Compound & Symmetry & System & measured & Method & Remark & Result \\
\hline
ZrCuSn & P31m & neutral Cu interstitial, 27-atom cell, from the pure elements & - & MACE-MPA-0 (machine-learned potential) & - & formation energy 1.4 eV \\
MgY$_{3}$C & Pm-3m & neutral point defect V$_\text{Mg}$, periodic cell with 40 atoms & - & DFT-r2SCAN & - & mean outward shift of the defect site's first shell of neighbours 0.054 Å; largest shift of a host atom 0.054 Å \\
Fe$_{2}$Pt$_{3}$Ni$_{3}$ & Pmmm & neutral point defect V$_\text{Ni}$ (site 3 of 3), 32-site supercell, all Δμ = 0 relative to the elemental phases & - & DFT-r2SCAN & - & formation energy 1.3 eV \\
CrF$_{5}$ & Pbcm & point defect Ta$_\text{Cr}$, 1 in every 4 substituted & - & r2SCAN+rVV10 & - & lattice constant a 7.549 Å; lattice constant b 7.621 Å; lattice constant c 5.572 Å; mean distance from the doped site to its 4 nearest neighbours 1.853 Å; change in volume per atom 3.919 % \\
WMo$_{3}$S$_{4}$Se$_{4}$ & P-6m2 & neutral point defect Se$_\text{Mo}$ (next to 6 S), 36-site supercell, all Δμ = 0 relative to the elemental phases & - & SevenNet-0+D3(BJ) (machine-learned potential) & doubtful & formation energy 4.3 eV \\
As & P-3m1 & isolated sheet, N = 4 layers & As (R-3m): work function 3.75 eV (polycrystal, not well substantiated, photoelectric) & LDA+SOC & - & work function 4.7 eV \\
SnGeSe$_{3}$ & P2$_{1}$/c & neutral point defect V$_\text{Ge}$, 40-site supercell, all Δμ = 0 relative to the elemental phases & - & rVV10 & - & formation energy 2.2 eV \\
K$_{2}$SrSnBr$_{6}$ & R3 & point defect Te$_\text{Br}$ (site 2 of 2), 8.33% Te doping & - & DFT-PBEsol & - & net spin moment of the cell 1 μB; largest spin moment on one atom 0.251 μB \\
Hf4ZrTiN2 & C2/m & - & - & PET-MAD-S 1.6 (machine-learned potential) & - & energy of mixing from Hf2TiN and Hf2ZrN in the Immm structure 20.70 meV/atom \\
B3Si & Imma & Pt substituting for B (site 2 of 4), 1 in 24 & - & DFT-HSE06 & doubtful: it includes the strain energy of another functional's geometry & substitution energy 4.1 eV \\
Cd$_{5}$ZnSe$_{6}$ & P1 & point defect Al$_\text{Cd}$ (site 1 of 5), 1 in every 10 substituted & - & DFT-HSE06 & doubtful: it includes the strain energy of another functional's geometry & substitution energy 0.7 eV \\
Ni$_{5}$Cu$_{3}$ & R-3m & neutral point defect Cu$_\text{Ni}$ (site 2 of 3), periodic cell with 32 atoms & - & DFT-r2SCAN & - & density of states within about 0.4 eV of the Fermi level 0.928 states/eV per atom; spin polarisation near the Fermi level -57.41 %; net spin moment of the cell 9.127 μB; largest spin moment on one atom 0.566 μB \\
HfTi$_{3}$Al$_{2}$C$_{2}$ & P3m1 & point defect Mg$_\text{Ti}$ (site 3 of 3), 1 in every 12 substituted & - & MACE-MPA-0 (machine-learned potential) & - & substitution energy 2.1 eV \\
AuIn$_{2}$ & Fm-3m & point defect Li$_\text{Au}$, 1 in every 8 substituted & - & DFT (LDA) & - & substitution energy 0.6 eV \\
Mg$_{3}$Sc$_{9}$O$_{2}$ & P-3m1 & point defect Ni$_\text{Mg}$ (site 1 of 2), 1 in every 6 substituted & - & DFT-r2SCAN & - & substitution energy 0.0 eV \\
Hf$_{3}$TiS$_{4}$Se$_{4}$ & P-3m1 & point defect Br$_\text{S}$ (site 2 of 2), 1 in every 12 substituted & - & r2SCAN+D3(BJ) & - & substitution energy 0.4 eV \\